Simulation summary

| Formula | Space group | Method | Density of states within about 0.2 eV of the Fermi level [states/eV per atom] |
|---|---|---|---|
| Cd4SSe2Te | C2/m | RPBE | 0.120 |